{"formula": "monoclinic HfO2", "sg": "P21/c", "case": "Nb on Hf's site next to interstitial F, charge -2, spin 1, about C1 symmetry, nucleus: Hf with 7 O at 2.00 to 2.32 Å, 3.8 Å from the atom with the most spin", "xc": "DD-PBE0 on HSE06 geometries", "remark": "hardly checked against measurements for such a metal; the isotropic part lacks core polarization", "¹⁷⁷Hf Fermi contact hyperfine interaction [MHz]": 5.11, "¹⁷⁷Hf dipolar HFC A_dip (A∥ = A_iso + 2A_dip) [MHz]": 0.33}